Calculated properties

| formula | symmetry | system | theory | remark | result |
|---|---|---|---|---|---|
| amorphous In-Ga-Zn oxide (In:Ga:Zn = 2:3:1) | - | Ga atom (bonded to 4 O; 2.95 Å from the defect) at an O vacancy (charge +2; the missing O was bonded to 2 In, 1 Ga and 1 Zn; nearest metals In at 2.3 Å, Zn at 2.3 Å, In at 2.9 Å, Ga at 2.9 Å and Ga at 3.4 Å) | r2SCAN meta-GGA | not checked against measurements; a learned potential made the glass; without the cell's charged background, about 0.2 eV higher per unit of positive charge; with the core hole its sign may differ | Ga 1s binding energy shift in the initial-state approximation, relative to the Ga mean in the pristine film -0.41 eV; ΔEB(Ga 1s, initial state) with respect to the same site in the defect-free cell 0.10 eV |
| hydroxylated monoclinic HfO2(-111) surface (2.3 terminal OH/nm², 2.3 bridging OH/nm²) | - | Cl atom (bonded to P) of intact adsorbed PCl3, surface coverage 0.76 nm⁻² | PBEsol ΔSCF on r2SCAN+rVV10 geometries | not checked against measurements; at best metastable, as a reacted form is lower | Cl 2p3/2 binding energy minus that of Cl bonded to P in gaseous PCl3 -1.20 eV |
| ordered Hf0.5Zr0.5O2 | Pc, #7 | Al_Zr–Y_Zr, polar orthorhombic phase, Hf and Zr in alternate (001) planes, charge -1, spin 1/2, about C1 symmetry, nucleus: Zr with 7 O at 2.06 to 2.25 Å, 3.6 Å from the atom with the most spin | DD-PBE0 on HSE06 geometries | this charge is never the stable one | ⁹¹Zr nuclear quadrupole coupling constant (NQCC) -16.5 MHz; Voronoi spin population of the atom -0.001 electrons |
| α-cristobalite SiO2 (101) with silanol number αOH = 4.9 nm⁻² (single silanols) | - | surface O atom (bonded to Si, and to Si of the adsorbate; 0.1 Å below the adsorbate-free surface's top heavy atom; one of 2 alike) beside the adsorbed product of the step O-H* + O-SiCl3* → (O)2SiCl2* + HCl (earlier: SiCl4 binds at O-H and loses Cl as HCl), surface coverage 0.61 nm⁻² | HSE06 ΔSCF on r2SCAN+rVV10 geometries | its lab check passed, but had no case like this; the product may have lower forms | O 1s BE (vs. E_vac of the adsorbate-free surface, one-point calibration to experiment) 538.55 eV; O 1s CLS relative to the substrate component 0.60 eV |
| Ga substituted for a single top-layer Si atom at the Mo/Si-terminated (110) face of the tetragonal phase of MoSi2 | - | - | r2SCAN+rVV10 on rescaled rev-vdW-DF2 geometries | the same calculation in rev-vdW-DF2 missed its lab check on pure metals | substitutional impurity formation energy (μ_Ga set by gaseous GaH3 minus 3/2 H2, μ_Si by bulk solid Si) -1.51 eV; segregation energy ΔE_seg referenced to a like site 4.5 Å beneath the surface (negative values favour this site) -0.54 eV |
| Mo2C (molybdenum hemicarbide) | Pbcn, #60 | Cl_i, HCl/H2 atmosphere at 1 bar per gas, in the absence of compound formation | r2SCAN+rVV10 on rescaled r2SCAN geometries | not checked against measurements; the lowest interstitial has a host atom off its site, which may take a high barrier to reach; in the undisturbed crystal it would dissolve less, bind to vacancies more strongly and perhaps move faster | common logarithm of the equilibrium Cl-to-host atom ratio in solid solution at 100 °C -82.6; common logarithm of the equilibrium Cl-to-host atom ratio in solid solution at 400 °C -48.2; common logarithm of the equilibrium Cl-to-host atom ratio in solid solution at 800 °C -32.2 |
| bare (111) facet of bixbyite-structured Y2O3 | - | reaction YCl3(en)* + 3 H* (on O) → Y vacancy holding 3 H + YCl3(en)(g) (en = ethylenediamine) at a top Y atom (originally bonded to 5 O), 1.94 nm² supercell | rev-vdW-DF2//r2SCAN+rVV10 | not checked against measurements; a state may be metastable | E_des(etch product) 5.60 eV |
| reactant complex of the gas-phase abstraction Co(tmeda)Cl2 + NH2 → Co(CH3N(CH3)CH2CHN(CH3)CH3)Cl2 + NH3 | - | triplet; tmeda: tetramethylethylenediamine | r2SCAN-D4//ωB97X-D3(BJ) | not checked against measurements; spin-contaminated | H − H(separated reactants) at 298 K -83.6 kJ mol⁻¹ |
| silicon (amorphous, hydrogenated, 10 at.% H, cell formula H12Si108) | - | reaction Si-H + HBr → Si-Br + H2 of one molecule with one Si-H bond, at one 1.5 Å bond picked as typical, with the attacked Si bonded to 2 H and 2 Si, and the leaving H to 1 Si, in the product | r2SCAN+rVV10 | a learned potential made the glass; the molecule splits at another bond first | atoms-in-molecules (AIM) charge on the Si undergoing attack 1.06 e; net Bader charge on the reacting molecule's Br -0.68 e |
| diamond (carbon) | - | Bi_C, charge-neutral, 1 unpaired spin | r2SCAN + T-matrix | not checked against measurements; leaves out scattering by the defect's spin or reorientation | lowest-lying phonon scattering resonance frequency, phase-shift derived, sharp or broad 3.7 THz |
| Cu (copper) | Fm-3m, #225 | cleavage along a (111) plane doped with S at Cu sites, 6.03 S atoms/nm² (1 per 3 primitive surface cells), charge-neutral supercell, cleaved between atomic layers 2.06 Å apart | r2SCAN+rVV10 on r2SCAN geometries | not checked against measurements | W_sep(with S) − W_sep(pure) per S atom for rigid cleavage -1.47 eV; maximum traction under rigid separation (estimated at the r2SCAN peak-traction opening) 13.6 GPa; relative shift of the maximum traction from the pure-crystal value, estimated at the opening of maximum traction in r2SCAN -43.3 % |
| α-aluminum(III) oxide | - | Cl_O–O_i, charge 0, spin 1/2, about C1 symmetry, nucleus: Al with 4 O at 1.77 to 1.85 Å and 1 Cl at 2.28 Å, 2.93 Å from the atom with the most spin | r2SCAN on HSE06 geometries | this charge is never the stable one; the isotropic part lacks core polarization | isotropic hyperfine parameter a for ²⁷Al -15.8 MHz; ²⁷Al dipolar hyperfine coupling b (A∥ = a_iso + 2b) 0.83 MHz |
| amorphous InZnO_x (In/Zn = 1/1) | - | O atom (bonded to 1 In and 3 Zn; 2.96 Å from the defect) at an O vacancy holding one H (charge -1; as H on metal; the missing O was bonded to 1 In and 2 Zn; nearest metals Zn at 1.7 Å, Zn at 1.9 Å, In at 2.1 Å, Zn at 3.3 Å and Zn at 3.5 Å) | r2SCAN meta-GGA | such values missed their lab check; a learned potential made the glass; it may ionize in a larger cell; metals trap two of the electrons, and in HSE06 such forms are almost never as stable as charge +1 | oxygen-17 quadrupolar coupling C_Q -2.23 MHz; EFG tensor asymmetry 0.61 |
| monoclinic zirconium(IV) oxide | - | C_O–Sc_Zr, charge +1, spin 1, on the O site with 3 Zr at a mean 2.09 Å, about C1 symmetry, nucleus: O with 1 C at 1.31 Å, 1 Sc at 2.18 Å and 2 Zr at 2.22 to 2.86 Å, 1.31 Å from the atom with the most spin | HSE06 hybrid DFT | - | ¹⁷O HFC principal value Aii (lowest in magnitude) 10.3 MHz; intermediate-magnitude principal value of the ¹⁷O hyperfine tensor -16.2 MHz; oxygen-17 hyperfine interaction tensor eigenvalue farthest from zero -32.5 MHz; core-polarization contribution to the ¹⁷O isotropic hyperfine coupling constant 18.3 MHz |
| the aqueous equilibrium [Mo(OH)4(H2O)2] + C3H4O4 ⇌ [MoO(C3H2O4)(H2O)3] + 2 H2O | - | ligand, in any protonation state: malonate | ωB97M-V/SMD//B3LYP-D4 with no outer waters | not checked against measurements, and ωB97M-V/SMD's mean absolute error on binding constants is 9.3 log units | decadic logarithm of Keq at 25 °C 11.5; standard molar Gibbs energy of reaction at 25 °C -65.4 kJ mol⁻¹ |
| bixbyite diindium trioxide | Ia-3, #206 | Zr_In–V_In, charge -1, spin 1/2, on the In site with 6 O at a mean 2.18 Å and the In site with 6 O at a mean 2.19 Å, about C1 symmetry, nucleus: O with 3 In at 2.16 to 2.30 Å, with the most spin | r2SCAN on HSE06 geometries | this charge is never the stable one; in a test radical the isotropic part was over 25% off the all-electron value | ¹⁷O A_iso -89.1 MHz; electron–nuclear dipolar coupling constant T for ¹⁷O (A∥ = A_iso + 2T) -116 MHz |
| amorphous In-Ga-Zn oxide (In:Ga:Zn = 1:1:2) | - | Zn atom (bonded to 5 O; 3.91 Å from the defect) at an O vacancy (charge 0; the missing O was bonded to 2 Ga and 1 Zn; nearest metals Zn at 1.5 Å, Ga at 1.8 Å, Ga at 2.1 Å, Zn at 3.1 Å and Zn at 3.3 Å) | r2SCAN meta-GGA | not checked against measurements; a learned potential made the glass; includes a lasting rearrangement of the glass; with the core hole its sign may differ | Zn 1s binding energy shift in the initial-state approximation, relative to the Zn mean in the pristine film -0.37 eV; ΔEB(Zn 1s, initial state) with respect to the same site in the defect-free cell -0.12 eV |
| TiAlN2 | I41/amd | I trapped at a vacancy of Al, I next to 6 N and 1 Ti, one Ti atom moved from its own site to a site of Al, including the vacancy's formation, I taken from I2 gas, removed Al referred to the pure element | r2SCAN+rVV10 on rescaled r2SCAN geometries | not checked against measurements | solution energy without ZPE correction 11.30 eV; solution energy including r2SCAN zero-point energy 11.33 eV |
| amorphous indium gallium zinc oxide with an atomic ratio of In:Ga:Zn = 5:1:3 | - | O atom (bonded to 3 In and 1 Zn; 2.77 Å from the defect) at two interstitial H from a split H2 (charge 0; as one H on metal and a hydroxyl; the metals nearest to either H are Zn at 1.7 Å, Zn at 2.0 Å, In at 2.5 Å, In at 2.6 Å and In at 2.6 Å) | HSE06 on r2SCAN geometries | such values missed their lab check; a learned potential made the glass | oxygen-17 quadrupolar coupling C_Q -1.69 MHz |
| gas-phase conversion of BH2CH3 to BH3 via protonolysis by H2 with release of CH4 | - | - | CCSD(T)//ωB97X-D3(BJ) | the same calculation in ωB97M-V missed its lab check on activation energies | enthalpy barrier at 298 K with respect to the free reactants on the singlet potential energy surface 80.5 kJ mol⁻¹ |
| the reaction Ir(MeCp)(chd)* + H* → Ir(chd)* + MeCpH* on Ir(100) | - | MeCpH: 1-methylcyclopentadiene, chd: 1,3-cyclohexadiene | rev-vdW-DF2 | the saddle is only one stage's, and another may be higher; the barrier may be far too high, as the path may not begin at the reactant's lowest pose; DFT didn't follow the whole path | dTS(Ir-C), breaking bond 2.42 Å; transition-state C–H distance for the bond being formed 1.10 Å; rigid-slab imaginary frequency at the first-order saddle point, given as a positive number 88 1/cm; net atomic Bader charges summed over the adsorbate in the transition state 0.17 e; E_ZPE(TS) − E_ZPE(IS) 0.12 eV |
| vacancy on the Si site near the interface of SiO2 on the polar faces of 4H-polytype SiC, model 4 | - | 1.3 Å into the 4H-SiC from interface 2, the C face, (000-1), of 4H-SiC against SiO2, at a site bonded to 4 C, Fermi level at the VBM of 4H-SiC, against Si | r2SCAN meta-GGA | one site in one model; the defect moves or rebonds away from this site; not checked against measurements | E_f (q = -1) 5.89 eV; E_f (q = -2) 9.04 eV |
| molybdenum interstitial in amorphous Hf2Si2O5N2 | - | q = 0, ensemble mean over amorphous models, lowest-energy site in each | r2SCAN meta-GGA | a learned potential made the glass | net atomic charge of Mo from Bader analysis 0.95 e; total magnetization 1 μ_B |
| a single Zn adatom on bare Ge(100), with buckled dimers (p(2×2)) | - | - | transition-state theory on r2SCAN+rVV10 | this method missed its lab check on barriers; a lower route may have been missed | surface-diffusion hop rate per path, second-lowest-barrier direction, 25 °C 0.55 s⁻¹; surface-diffusion hop rate per path, second-lowest-barrier direction, 100 °C 290 s⁻¹; surface-diffusion hop rate per path, second-lowest-barrier direction, 250 °C 360000 s⁻¹; surface-diffusion hop rate per path, second-lowest-barrier direction, 400 °C 1.9e+07 s⁻¹ |